At the PBEsol0 level, trigonal CsCrTeO6 (P312) (under 5 GPa pressure) shows a largest spin moment on one atom of 1.147 μB.
At the WC level, cubic elemental iron (Fm-3m) (ε_[111] = +0.5%, uniaxial) (remark: doubtful: differences from other cells or methods may come from unequal k-meshes, smearings or other settings) shows a largest spin moment on one atom of 0.380 μB. In experiments on unstrained Fe (fcc, Fm-3m), the ordered moment is 0.7 μB (for Fe, metastable fcc phase).
At the r2SCAN level, monoclinic MgCrF5 (C2/c) (parallel spins) shows a largest spin moment on one atom of 2.737 μB.
According to r2SCAN, tetragonal MgCoC4N4Se4 (I-4) has a largest spin moment on one atom of 2.553 μB.
According to r2SCAN, tetragonal GdAgSe2 (I41md) has a largest spin moment on one atom of 6.754 μB.
At the HSE06 level, rhombohedral HfTi2Cr2N5 (R3m) (ordered R3m structure with 20% unlike-atom pairs) shows a largest spin moment on one atom of 2.504 μB.
At the HSE06 level, monoclinic KRuO3 (P21/c) (remark: doubtful) shows a largest spin moment on one atom of 0.649 μB.
At the LDA level, orthorhombic Ca2MnO3 (Immm) (ε_[010] = +3.6%, uniaxial) shows a largest spin moment on one atom of 4.286 μB.